Simulation summary

Crystal & System & Method & Remark & EB(Ga 2p3/2) (adsorbate-free surface E_vac = 0, calibrated to one experimental line) [eV] \\
\hline
pristine surface of amorphous InGaZnO₄ & surface Ga atom (bonded to H and 3 O; 1.8 Å below the adsorbate-free surface's top heavy atom) beside reacted SiH4 (split into SiH3 (on O) and H (on Ga)), coverage 0.86 per nm² & r2SCAN ΔSCF on r2SCAN+rVV10 geometries & its lab check passed, but had no case like this; one small patch, and a learned potential made the glass; its calibration, in a metal, may not carry over; other products may be lower & 1123.03 \\